Relaxed structures from a DFT study of these cases:
- Hf(NO3)4 adsorbed on a full inhibitor layer of butanethiol (bound by BuSH → C4H9S* + ½ H2; 6.1 per nm²) on bare W(110)
- the reaction Hf(NO3)4 → HfN4O12* (with its ring open) at a full inhibitor layer of butanethiol (bound by BuSH → C4H9S* + ½ H2; 6.1 per nm²) on bare W(110)
- the reaction [C4H9S]* + Hf(NO3)4 → NO3* + [C4H9S]Hf(NO3)3 at a full inhibitor layer of butanethiol (bound by BuSH → C4H9S* + ½ H2; 6.1 per nm²) on bare W(110)
- Hf(NO3)4 adsorbed on a full inhibitor layer of butanethiol (bound by BuSH → C4H9S* + ½ H2; 6.1 per nm²), less one molecule per cell, on bare W(110)
- the reaction Hf(NO3)4 → HfN4O12* (with its ring open) at a full inhibitor layer of butanethiol (bound by BuSH → C4H9S* + ½ H2; 6.1 per nm²), less one molecule per cell, on bare W(110)
- the reaction [C4H9S]* + Hf(NO3)4 → NO3* + [C4H9S]Hf(NO3)3 at a full inhibitor layer of butanethiol (bound by BuSH → C4H9S* + ½ H2; 6.1 per nm²), less one molecule per cell, on bare W(110)

They can include metastable forms and reference structures, such as a clean host or a free molecule. Learned potentials proposed many of the starting structures, and made any amorphous part.

A slab (C32H72HfN4O12S8W84), relaxed in r2SCAN+rVV10 with the first 42 atoms held:
213
Lattice="12.9382 0 0 -5.9863 11.47 0 0 0 32.5" pbc="T T F"
W 3.862 0.273 6
W 11.586 0.819 6
W 6.373 1.365 6
W 1.159 1.912 6
W 8.883 2.458 6
W 3.669 3.004 6
W -1.545 3.55 6
W 6.179 4.096 6
W 0.965 4.643 6
W 8.69 5.189 6
W 3.476 5.735 6
W -1.738 6.281 6
W 5.986 6.827 6
W 0.772 7.374 6
W 8.497 7.92 6
W 3.283 8.466 6
W -1.931 9.012 6
W 5.793 9.558 6
W 0.579 10.104 6
W -4.635 10.651 6
W 3.09 11.197 6
W 0 0 8.235
W 7.724 0.546 8.235
W 2.51 1.092 8.235
W 10.235 1.639 8.235
W 5.021 2.185 8.235
W -0.193 2.731 8.235
W 7.531 3.277 8.235
W 2.317 3.823 8.235
W 10.042 4.37 8.235
W 4.828 4.916 8.235
W -0.386 5.462 8.235
W 7.338 6.008 8.235
W 2.124 6.554 8.235
W -3.09 7.101 8.235
W 4.635 7.647 8.235
W -0.579 8.193 8.235
W 7.145 8.739 8.235
W 1.931 9.285 8.235
W -3.283 9.832 8.235
W 4.441 10.378 8.235
W -0.772 10.924 8.235
W 3.858 0.276 10.452
W 11.583 0.815 10.486
W 6.377 1.355 10.458
W 1.166 1.912 10.495
W 8.879 2.467 10.458
W 3.684 3.001 10.454
W -1.548 3.557 10.495
W 6.17 4.104 10.458
W 0.956 4.628 10.479
W 8.693 5.186 10.453
W 3.464 5.726 10.498
W -1.747 6.293 10.454
W 5.982 6.826 10.466
W 0.771 7.359 10.498
W 8.485 7.92 10.456
W 3.278 8.456 10.453
W -1.921 9.008 10.458
W 5.8 9.569 10.49
W 0.581 10.1 10.465
W -4.624 10.652 10.458
W 3.095 11.207 10.491
W 7.711 0.549 12.621
W 2.519 1.086 12.621
W 5.021 2.169 12.643
W -0.216 2.693 12.616
W 7.514 3.27 12.634
W 10.031 4.371 12.624
W 4.831 4.928 12.644
W 2.163 6.617 12.618
W -3.105 7.092 12.638
W -0.57 8.2 12.645
W 7.155 8.731 12.618
W -3.281 9.814 12.635
W 4.395 10.3 12.623
W -0.782 10.919 12.649
W 7.338 5.998 12.652
W 4.634 7.616 12.697
W 1.906 9.269 12.695
W 10.204 1.637 12.781
W 2.35 3.792 12.772
W -0.427 5.474 12.771
W -5.972 11.443 12.783
S 11.177 0.143 14.436
S 0.613 4.052 14.411
S 9.04 3.115 14.531
S 4.121 3.471 14.517
S -1.546 6.898 14.506
S 6.387 7.281 14.496
S 0.792 10.648 14.485
S -4.129 11.109 14.53
H 8.306 8.058 15.704
H 3.737 0.455 15.78
H 6.56 1.183 15.775
H 5.795 4.66 15.772
H 8.853 5.158 15.771
H -1.434 8.908 15.804
C 7.241 8.113 15.948
H 6.94 9.164 15.939
C 7.108 0.258 15.98
C 2.663 0.499 15.987
H 8.177 0.485 15.984
H 2.35 1.545 15.953
C 9.383 4.228 15.996
C 4.748 4.436 15.998
H 10.456 4.436 15.994
H 4.18 5.37 16.009
C -1.06 7.9 16.008
H 0.033 7.921 16.027
C 0.703 4.199 16.249
C 11.111 0.015 16.281
H 4.856 9.35 16.418
H 1.767 4.229 16.488
H 0.274 5.176 16.477
H 3.368 10.251 16.462
H 12.157 0.037 16.594
H 10.635 0.943 16.605
H 0.417 2.11 16.648
H -1.064 3.037 16.618
C 4.404 10.265 16.813
C -0.02 3.068 16.947
H -2.737 7.169 17.132
H 5.11 2.673 17.167
H 7.83 3.427 17.245
H 7.218 6.37 17.194
C 6.891 7.416 17.245
H -0.416 10.858 17.197
C 0.665 11.036 17.248
C 4.59 3.634 17.272
C 8.918 3.571 17.281
C -1.655 7.299 17.262
H 1.131 10.046 17.318
H -3.369 10.239 17.253
C -3.707 11.282 17.282
H 9.349 2.565 17.362
H 3.534 3.392 17.437
H -1.247 6.294 17.42
H 5.802 7.385 17.368
H -4.801 11.237 17.368
O 1.684 6.659 18.012
H 6.178 4.624 18.339
H 8.614 8.092 18.342
C 4.451 10.274 18.341
H 3.932 0.602 18.416
H 6.53 1.375 18.4
H 8.911 5.398 18.422
H -1.861 9.122 18.387
C 6.983 0.382 18.494
C 2.843 0.519 18.51
H 8.064 0.554 18.529
H 2.469 1.548 18.529
C 0.049 3.222 18.464
C 5.121 4.382 18.491
C 9.305 4.38 18.516
H 10.394 4.485 18.542
C 7.525 8.097 18.456
C -1.367 8.15 18.493
H -0.295 8.357 18.541
H 7.238 9.154 18.46
H 4.599 5.341 18.578
H 4.122 8.154 18.667
H 2.649 9.114 18.656
H 5.494 10.262 18.674
H 4.038 11.22 18.708
H 1.096 3.255 18.78
H -0.372 4.192 18.753
H 11.204 2.073 18.908
H -0.243 1.132 18.953
C 3.694 9.114 18.967
C -0.68 2.105 19.194
N 1.744 6.424 19.194
O 2.179 5.304 19.689
H 5.519 2.659 19.755
C 4.942 3.587 19.775
H 7.728 3.698 19.844
C 8.818 3.753 19.816
H 7.446 6.406 19.821
H -2.889 7.312 19.812
C -1.809 7.471 19.781
C 7.13 7.452 19.778
H -0.547 11.041 19.79
C 0.536 11.188 19.786
C -3.504 11.292 19.815
H 9.201 2.736 19.929
H 3.896 3.318 19.921
H -1.338 6.488 19.864
H 6.048 7.469 19.921
H 1 10.208 19.915
H -3.103 10.276 19.85
H -4.588 11.218 19.935
O 1.383 7.255 20.123
H 3.72 9.175 20.056
H -0.631 2.24 20.275
H 5.26 4.161 20.647
H 7.581 7.97 20.626
H 6.778 0.325 20.656
H 2.873 0.367 20.676
H 9.15 4.33 20.681
H -1.529 8.056 20.659
O -0.07 4.898 21.579
O 3.994 6.403 21.628
Hf 1.871 5.897 21.77
O 2.561 3.838 21.96
N -0.708 5.79 22.283
N 3.875 7.511 22.303
O -1.875 5.738 22.521
O 4.777 8.263 22.512
O 0.076 6.743 22.676
O 2.655 7.706 22.696
N 2.551 3.842 23.261
O 2.166 4.986 23.735
O 2.86 2.908 23.929

A slab (C32H72HfN4O12S8W84), relaxed in r2SCAN+rVV10 with the first 42 atoms held:
213
Lattice="12.9382 0 0 -5.9863 11.47 0 0 0 32.5" pbc="T T F"
W 3.862 0.273 6
W 11.586 0.819 6
W 6.373 1.365 6
W 1.159 1.912 6
W 8.883 2.458 6
W 3.669 3.004 6
W -1.545 3.55 6
W 6.179 4.096 6
W 0.965 4.643 6
W 8.69 5.189 6
W 3.476 5.735 6
W -1.738 6.281 6
W 5.986 6.827 6
W 0.772 7.374 6
W 8.497 7.92 6
W 3.283 8.466 6
W -1.931 9.012 6
W 5.793 9.558 6
W 0.579 10.104 6
W -4.635 10.651 6
W 3.09 11.197 6
W 0 0 8.235
W 7.724 0.546 8.235
W 2.51 1.092 8.235
W 10.235 1.639 8.235
W 5.021 2.185 8.235
W -0.193 2.731 8.235
W 7.531 3.277 8.235
W 2.317 3.823 8.235
W 10.042 4.37 8.235
W 4.828 4.916 8.235
W -0.386 5.462 8.235
W 7.338 6.008 8.235
W 2.124 6.554 8.235
W -3.09 7.101 8.235
W 4.635 7.647 8.235
W -0.579 8.193 8.235
W 7.145 8.739 8.235
W 1.931 9.285 8.235
W -3.283 9.832 8.235
W 4.441 10.378 8.235
W -0.772 10.924 8.235
W 3.858 0.276 10.453
W 11.582 0.814 10.486
W 6.377 1.356 10.459
W 1.166 1.912 10.492
W 8.88 2.467 10.46
W 3.684 3.002 10.457
W -1.549 3.557 10.492
W 6.171 4.103 10.458
W 0.956 4.628 10.479
W 8.693 5.186 10.454
W 3.464 5.726 10.498
W -1.746 6.293 10.456
W 5.982 6.826 10.466
W 0.771 7.359 10.498
W 8.486 7.919 10.457
W 3.279 8.456 10.452
W -1.921 9.007 10.459
W 5.8 9.569 10.488
W 0.58 10.101 10.465
W -4.624 10.653 10.46
W 3.094 11.207 10.488
W 7.711 0.551 12.619
W 2.518 1.085 12.621
W 5.02 2.171 12.646
W -0.218 2.688 12.61
W 7.514 3.27 12.637
W 10.032 4.372 12.622
W 4.83 4.93 12.644
W 2.163 6.617 12.616
W -3.104 7.093 12.641
W -0.569 8.199 12.644
W 7.156 8.731 12.617
W -3.282 9.814 12.637
W 4.396 10.302 12.618
W -0.783 10.92 12.649
W 7.338 5.999 12.652
W 4.635 7.618 12.695
W 1.908 9.27 12.694
W 10.207 1.634 12.782
W 2.344 3.795 12.775
W -0.421 5.47 12.774
W 6.962 11.445 12.783
S 11.17 0.125 14.445
S 0.596 4.023 14.418
S 9.048 3.125 14.532
S 4.12 3.481 14.518
S -1.542 6.901 14.51
S 6.391 7.284 14.497
S 0.796 10.643 14.481
S -4.126 11.113 14.535
H 8.317 8.056 15.696
H 3.756 0.441 15.772
H 6.606 1.192 15.759
H 5.792 4.673 15.773
H 8.861 5.178 15.759
H -1.44 8.924 15.79
H 8.22 0.48 15.94
H 2.388 1.554 15.945
C 7.252 8.119 15.943
H 6.959 9.172 15.93
C 7.149 0.263 15.96
C 2.685 0.503 15.985
C 9.389 4.248 15.991
C 4.748 4.442 16.001
H 10.462 4.454 15.991
H 4.174 5.373 16.02
C -1.053 7.922 15.999
H 0.039 7.953 16.011
C 0.638 4.072 16.263
H 4.772 9.226 16.281
C 5.093 11.358 16.279
H 3.31 10.159 16.415
H -1.144 2.911 16.549
H 1.696 4.088 16.53
H 0.207 5.038 16.529
H 0.328 1.967 16.552
H 6.138 11.345 16.599
H 10.619 0.805 16.655
C 4.351 10.123 16.745
C -0.104 2.913 16.894
H 5.111 2.665 17.147
H -2.713 7.176 17.136
H 7.831 3.457 17.238
H 7.194 6.378 17.192
C 6.903 7.434 17.246
H -0.359 10.9 17.221
C 0.726 11.056 17.243
C 4.599 3.629 17.269
C 8.919 3.597 17.276
C -1.634 7.324 17.261
H 1.172 10.057 17.306
H -3.4 10.247 17.254
C -3.691 11.304 17.287
H 9.346 2.59 17.358
H 3.543 3.395 17.443
H -1.209 6.326 17.425
H 5.816 7.439 17.387
H -4.783 11.31 17.393
O 1.585 6.612 17.909
H 6.203 4.607 18.324
H 8.666 8.012 18.332
C 4.431 10.039 18.271
H 4.008 0.523 18.396
H 6.669 1.407 18.38
C -0.05 3.004 18.418
H 8.913 5.425 18.416
C 7.58 8.092 18.445
H -1.849 9.157 18.371
H 7.368 9.166 18.435
C 7.097 0.402 18.472
C 2.917 0.516 18.502
H 8.183 0.546 18.477
H 2.616 1.568 18.513
C 5.15 4.355 18.493
C 9.306 4.407 18.511
H 10.396 4.511 18.537
H 4 7.921 18.489
C -1.354 8.187 18.487
H -0.283 8.395 18.539
H 4.625 5.309 18.614
H 2.582 8.955 18.584
H 5.48 9.959 18.573
H 0.993 2.983 18.745
H -0.432 3.981 18.735
H 4.073 10.979 18.702
H 11.053 1.925 18.826
H -0.44 0.915 18.854
C 3.636 8.884 18.856
C -0.831 1.902 19.113
N 1.65 6.305 19.074
O 2.041 5.139 19.495
H 5.564 2.591 19.691
C 5.002 3.525 19.759
H 7.729 3.727 19.838
C 8.818 3.782 19.811
H 7.372 6.425 19.826
H -1.359 6.516 19.843
H -2.885 7.384 19.82
C -1.802 7.513 19.776
C 7.141 7.492 19.774
H -0.419 11.108 19.812
C 0.667 11.232 19.781
C -3.463 11.331 19.82
H 9.201 2.765 19.927
H 3.958 3.265 19.929
H 6.064 7.598 19.918
H 3.7 8.881 19.946
H 1.113 10.243 19.91
H -3.141 10.287 19.86
H -4.547 11.346 19.955
O 1.328 7.09 20.056
H -0.78 2.011 20.198
H 6.941 0.373 20.639
H 5.357 4.069 20.635
H 7.634 7.979 20.617
H 2.967 0.384 20.669
H 9.15 4.36 20.675
H -1.494 8.081 20.656
O -0.24 4.723 21.385
O 3.889 6.065 21.481
O 2.322 3.507 21.64
Hf 1.752 5.611 21.613
N -0.823 5.597 22.157
N 3.809 7.126 22.231
O -1.988 5.59 22.409
O 4.732 7.842 22.472
O 0.015 6.48 22.6
O 2.603 7.319 22.664
N 2.34 3.417 22.938
O 2.605 2.418 23.529
O 2.039 4.545 23.501

A slab (C32H72HfN4O12S8W84), relaxed in r2SCAN+rVV10 with the first 42 atoms held:
213
Lattice="12.9382 0 0 -5.9863 11.47 0 0 0 32.5" pbc="T T F"
W 3.862 0.273 6
W 11.586 0.819 6
W 6.373 1.365 6
W 1.159 1.912 6
W 8.883 2.458 6
W 3.669 3.004 6
W -1.545 3.55 6
W 6.179 4.096 6
W 0.965 4.643 6
W 8.69 5.189 6
W 3.476 5.735 6
W -1.738 6.281 6
W 5.986 6.827 6
W 0.772 7.374 6
W 8.497 7.92 6
W 3.283 8.466 6
W -1.931 9.012 6
W 5.793 9.558 6
W 0.579 10.104 6
W -4.635 10.651 6
W 3.09 11.197 6
W 0 0 8.235
W 7.724 0.546 8.235
W 2.51 1.092 8.235
W 10.235 1.639 8.235
W 5.021 2.185 8.235
W -0.193 2.731 8.235
W 7.531 3.277 8.235
W 2.317 3.823 8.235
W 10.042 4.37 8.235
W 4.828 4.916 8.235
W -0.386 5.462 8.235
W 7.338 6.008 8.235
W 2.124 6.554 8.235
W -3.09 7.101 8.235
W 4.635 7.647 8.235
W -0.579 8.193 8.235
W 7.145 8.739 8.235
W 1.931 9.285 8.235
W -3.283 9.832 8.235
W 4.441 10.378 8.235
W -0.772 10.924 8.235
W 3.667 2.998 10.417
W -1.74 6.282 10.431
W 8.495 7.919 10.446
W 5.8 9.557 10.432
W 3.119 11.187 10.429
W 3.867 0.291 10.472
W 11.604 0.821 10.516
W 6.376 1.368 10.477
W 1.161 1.934 10.49
W 8.88 2.461 10.47
W -1.539 3.543 10.492
W 6.169 4.074 10.471
W 0.961 4.646 10.481
W 8.685 5.201 10.472
W 3.464 5.722 10.482
W 5.989 6.821 10.466
W 0.779 7.373 10.505
W 3.279 8.442 10.488
W -1.938 9.011 10.481
W 0.584 10.129 10.509
W -4.631 10.642 10.459
W 10.034 4.401 12.596
W 4.849 4.919 12.645
W 7.273 5.914 12.637
W 4.629 7.514 12.64
W -0.68 8.184 12.637
W -3.328 9.901 12.63
W 4.399 10.331 12.637
W -0.005 0.045 12.698
W 7.981 0.489 12.665
W 2.55 1.096 12.654
W 4.977 2.195 12.706
W -0.089 2.82 12.734
W 7.548 3.243 12.69
W 2.399 3.791 12.7
W -0.469 5.517 12.651
W 7.089 8.762 12.655
W -0.723 10.927 12.704
W 10.278 1.714 12.761
W 2.096 6.543 12.763
W -3.15 7.142 12.762
W 1.927 9.182 12.755
O 6.052 10.084 13.84
O 0.137 9.528 13.875
N 2.78 10.531 13.973
S 6.395 1.089 14.322
S 8.008 7.37 14.403
O 2.063 7.842 14.383
S 11.921 1.383 14.498
S 9.143 3.28 14.549
S 0.853 4.345 14.476
S 4.142 3.575 14.599
S -1.504 6.917 14.575
O 4.596 7.923 14.746
S -3.809 11.156 14.672
O 2.835 10.424 15.374
N 5.573 8.383 15.533
H -1.577 10.886 15.488
H 6.065 4.542 15.722
H 9.188 5.334 15.78
H 6.141 10.914 15.826
H 3.743 1.002 15.896
H 1.282 2.456 15.874
H 4.62 5.536 15.937
H -0.341 8.593 15.86
C -2.446 11.399 15.902
H 8.046 1.116 15.985
C 9.565 4.342 16.026
H -2.283 4.388 16.029
C 5.005 4.516 15.996
H -2.088 8.743 16.002
C 12.145 0.491 16.123
C 6.991 1.383 16.063
C 1.17 3.511 16.131
C -1.257 8.041 16.056
Hf 2.914 8.532 16.083
H 6.892 2.46 16.181
C 8.263 7.8 16.196
H 8.046 8.87 16.176
H 0.224 0.758 16.404
H 2.144 3.916 16.389
H -3.613 7.654 16.363
O 2.19 6.373 16.556
O 5.005 8.898 16.556
H 10.148 0.49 16.914
H -0.819 3.455 16.934
H 6.415 6.972 16.969
H 0.404 11.022 17.011
C 6.303 0.63 17.171
C 11.155 0.782 17.225
H 5.242 0.865 17.174
C 0.174 3.797 17.228
H -3.448 10.024 17.232
H 5.108 2.837 17.337
C 8.996 3.792 17.319
C 4.73 3.86 17.339
H 7.908 3.901 17.309
H -1.948 6.428 17.309
C 7.453 7.099 17.266
C -1.211 7.236 17.342
C -2.788 10.894 17.295
H 9.193 2.719 17.389
H 0.117 4.874 17.378
H 7.848 6.101 17.447
H -0.232 6.757 17.405
H 11.141 1.848 17.466
H 3.653 3.778 17.5
O 1.28 8.74 17.564
H 1.647 0.825 17.704
N 2.661 6.379 17.747
H -1.871 10.537 17.768
O 3.495 7.323 17.961
O 3.004 9.946 17.966
C 2.559 0.47 18.184
H 3.216 1.346 18.244
H 7.184 8.959 18.282
H 5.39 10.401 18.298
H 6.423 4.644 18.41
H 5.03 5.681 18.429
N 1.953 9.433 18.438
C 6.868 1.038 18.535
H 0.322 2.066 18.505
C 0.607 3.118 18.537
H -2.28 4.385 18.529
C 5.335 4.639 18.503
H 9.368 5.552 18.529
C 7.535 7.953 18.535
C 5.59 11.458 18.47
H 12.66 0.079 18.599
H 6.957 2.129 18.571
H 1.698 3.137 18.595
C 9.57 4.476 18.557
O 2.341 5.581 18.592
C -1.438 8.067 18.603
H -2.477 8.405 18.634
H -0.823 8.965 18.56
H 7.884 0.649 18.651
H 8.587 8.057 18.82
H 5.675 7.422 19.518
H -4.409 10.564 19.542
H 5.001 1.071 19.626
O 1.594 9.534 19.579
C -3.738 11.425 19.581
H 9.804 0.343 19.665
C 10.887 0.448 19.744
C 5.974 0.578 19.68
C 6.746 7.434 19.727
H -0.183 10.972 19.65
C 0.054 3.744 19.81
H 9.219 2.821 19.916
H -1.03 3.651 19.88
C 9.03 3.894 19.857
H 7.951 4.043 19.941
C 4.94 4.095 19.869
H 0.308 4.801 19.867
H -0.036 7.051 19.891
C -1.098 7.305 19.874
H 11.119 1.494 19.961
H 5.349 3.099 20.04
H 3.854 4.041 19.966
H -1.669 6.377 19.953
H 7.054 6.422 20.001
H -2.825 11.107 20.091
H 1.772 0.723 20.195
H 6.418 0.812 20.649
H 6.909 8.075 20.596
H 5.225 11.321 20.598
H 0.476 3.249 20.688
H 9.496 4.367 20.724
H 5.308 4.746 20.665
H -1.306 7.907 20.761

A slab (C32H72HfN4O12S8W84, net moment 0.8 μB), relaxed in r2SCAN+rVV10 with the first 42 atoms held:
213
Lattice="12.9382 0 0 -5.9863 11.47 0 0 0 32.5" pbc="T T F"
W 3.862 0.273 6
W 11.586 0.819 6
W 6.373 1.365 6
W 1.159 1.912 6
W 8.883 2.458 6
W 3.669 3.004 6
W -1.545 3.55 6
W 6.179 4.096 6
W 0.965 4.643 6
W 8.69 5.189 6
W 3.476 5.735 6
W -1.738 6.281 6
W 5.986 6.827 6
W 0.772 7.374 6
W 8.497 7.92 6
W 3.283 8.466 6
W -1.931 9.012 6
W 5.793 9.558 6
W 0.579 10.104 6
W -4.635 10.651 6
W 3.09 11.197 6
W 0 0 8.235
W 7.724 0.546 8.235
W 2.51 1.092 8.235
W 10.235 1.639 8.235
W 5.021 2.185 8.235
W -0.193 2.731 8.235
W 7.531 3.277 8.235
W 2.317 3.823 8.235
W 10.042 4.37 8.235
W 4.828 4.916 8.235
W -0.386 5.462 8.235
W 7.338 6.008 8.235
W 2.124 6.554 8.235
W -3.09 7.101 8.235
W 4.635 7.647 8.235
W -0.579 8.193 8.235
W 7.145 8.739 8.235
W 1.931 9.285 8.235
W -3.283 9.832 8.235
W 4.441 10.378 8.235
W -0.772 10.924 8.235
W 3.673 2.998 10.419
W -1.739 6.278 10.427
W 8.493 7.921 10.448
W 5.795 9.559 10.434
W 3.112 11.19 10.444
W 3.869 0.292 10.475
W 11.602 0.822 10.514
W 6.376 1.366 10.472
W 1.164 1.934 10.492
W 8.882 2.461 10.466
W -1.537 3.541 10.497
W 6.171 4.078 10.466
W 0.965 4.643 10.483
W 8.688 5.207 10.468
W 3.466 5.725 10.481
W 5.989 6.826 10.463
W 0.779 7.367 10.503
W 3.279 8.442 10.49
W -1.942 9.007 10.479
W 0.58 10.126 10.505
W -4.631 10.643 10.461
W 10.034 4.408 12.6
W 4.86 4.925 12.63
W 7.283 5.939 12.641
W -0.686 8.166 12.625
W -3.333 9.899 12.634
W 4.396 10.34 12.632
W -0.002 0.053 12.694
W 7.917 0.519 12.675
W 2.56 1.093 12.655
W 5.028 2.177 12.728
W -0.085 2.817 12.736
W 7.556 3.283 12.659
W 2.413 3.784 12.698
W -0.463 5.512 12.661
W 4.63 7.515 12.659
W 7.071 8.762 12.655
W 1.914 9.19 12.745
W -0.737 10.901 12.704
W 10.254 1.718 12.776
W 2.101 6.543 12.763
W -3.143 7.127 12.757
O 6.049 10.098 13.828
O 0.13 9.493 13.865
N 2.764 10.539 13.954
S 6.318 0.974 14.375
S 8.041 7.4 14.403
O 2.08 7.839 14.356
S 11.914 1.387 14.499
S 9.118 3.236 14.534
S 0.871 4.329 14.483
S 4.184 3.586 14.588
S -1.501 6.877 14.567
O 4.569 7.868 14.73
S -3.808 11.157 14.675
O 2.838 10.431 15.344
H -1.592 10.859 15.515
N 5.625 8.269 15.551
H 6.12 4.539 15.697
H 9.261 5.283 15.774
H -0.265 8.517 15.823
H 6.047 10.891 15.806
H 3.74 0.98 15.919
H 1.27 2.43 15.877
H 4.689 5.559 15.894
C -2.458 11.378 15.922
H 7.989 1.004 16.016
C 9.593 4.272 16.015
H 10.684 4.266 16.015
C 5.06 4.536 15.971
C -1.195 7.997 16.038
H -2.001 8.728 15.992
C 12.114 0.464 16.109
C 6.949 1.321 16.095
C 1.187 3.487 16.135
Hf 3.003 8.53 16.075
H 6.895 2.406 16.166
C 8.299 7.85 16.191
H 8.019 8.904 16.165
H -3.567 7.764 16.335
H 0.21 0.674 16.378
H 2.173 3.87 16.381
O 2.28 6.381 16.537
O 5.03 8.836 16.574
H 10.133 0.536 16.93
H -0.794 3.478 16.956
H 6.515 6.933 16.992
H 0.302 11.025 17.119
C 6.244 0.641 17.24
C 11.153 0.797 17.224
H 5.192 0.914 17.244
C 0.209 3.798 17.242
H -3.482 10.014 17.248
H 5.16 2.885 17.347
C 8.996 3.744 17.304
C 4.774 3.904 17.322
H 7.914 3.906 17.291
H -1.884 6.382 17.292
C 7.546 7.116 17.281
C -1.155 7.198 17.327
C -2.814 10.878 17.312
H 9.143 2.663 17.37
H 0.178 4.875 17.39
H -0.172 6.732 17.402
H 11.177 1.863 17.462
H 3.695 3.819 17.474
H 8.004 6.147 17.473
O 1.284 8.777 17.489
H 1.63 0.82 17.714
N 2.668 6.392 17.762
H -1.903 10.513 17.791
O 3.009 9.969 17.922
O 3.431 7.365 18.049
C 2.541 0.463 18.195
H 3.205 1.335 18.246
H 7.175 8.971 18.274
H 5.371 10.407 18.282
H 6.445 4.745 18.387
H 5.028 5.747 18.386
N 1.933 9.479 18.365
H 0.323 2.064 18.517
C 0.633 3.109 18.549
H 10.683 4.238 18.522
C 9.603 4.397 18.544
C 5.356 4.713 18.477
H 9.469 5.483 18.509
C 7.586 7.991 18.539
H -0.802 8.942 18.535
C 5.58 11.461 18.464
H 12.65 0.073 18.596
C 6.838 1.074 18.582
H 6.946 2.164 18.587
H 1.724 3.105 18.599
O 2.333 5.556 18.565
C -1.403 8.034 18.581
H -2.447 8.354 18.602
H 7.847 0.67 18.694
H 8.63 8.158 18.823
H 5.757 7.388 19.533
O 1.54 9.611 19.493
H -4.434 10.582 19.572
C -3.752 11.435 19.598
H 9.792 0.355 19.651
C 10.875 0.452 19.736
H 4.987 1.164 19.702
C 6.827 7.442 19.737
C 5.954 0.658 19.751
C 0.104 3.745 19.827
C 9.021 3.86 19.844
C 4.97 4.18 19.849
H -0.216 11.054 19.751
H 9.149 2.778 19.916
H -0.982 3.69 19.901
H 3.888 4.065 19.932
H 7.952 4.071 19.919
H 0.396 4.792 19.893
H -1.61 6.346 19.937
H 0.009 7.053 19.885
C -1.058 7.286 19.858
H 11.114 1.495 19.959
H 7.176 6.443 20.01
H 5.433 3.214 20.052
H -2.84 11.111 20.104
H 1.771 0.744 20.209
H 5.286 4.87 20.634
H 6.97 8.089 20.604
H 5.203 11.319 20.59
H 6.417 0.911 20.707
H 0.511 3.227 20.699
H 9.508 4.315 20.709
H -1.286 7.887 20.74
